| Crystal | Space group | Theory | Magnetic moment per atom [μB per atom] |
|---|---|---|---|
| Ac3O4Br | Cm | r²SCAN | 0.0 |
| NaAgBi2S4 | C2 | r²SCAN | 0.0 |
| monoclinic K2In2SnO6 | C2/m, No. 12 | HSE06 | 0.0 |
| AcSbTe | I4/mmm | r²SCAN | 0.0 |
| tetragonal Hf2Ge2SbTe | P4mm, No. 99 | r²SCAN | 0.0 |
| trigonal NH4In2I3 | P3m1, No. 156 | r²SCAN | 0.0 |
| tetragonal Pd2CdGa | P4/mmm, No. 123 | r²SCAN | 0.0 |
| monoclinic Li2CuTaO4 | C2/m, No. 12 | r²SCAN | 0.0 |
| tetragonal Sr(PF6)F | P4/nmm, No. 129 | r²SCAN | 0.0 |
| trigonal Rb4WRe2O12 | P-3m1, No. 164 | r²SCAN | 0.0 |
| trigonal Ba2AcN2 | P-3m1, No. 164 | r2SCAN+rVV10 | 0.0 |
| monoclinic BaHgGe2Se6 | C2, No. 5 | PBE | 0.0 |
| triclinic ScPS4 | P-1, No. 2 | r2SCAN+D4 | 0.0 |
| Ca3Pd2H7 | I4/mmm | PBEsol | 0.0 |
| tetragonal Cs2SrPbF6 | I4/m, No. 87 | r2SCAN+rVV10 | 0.0 |
| trigonal GeSb2O6 | P312, No. 149 | r2SCAN+rVV10 | 0.0 |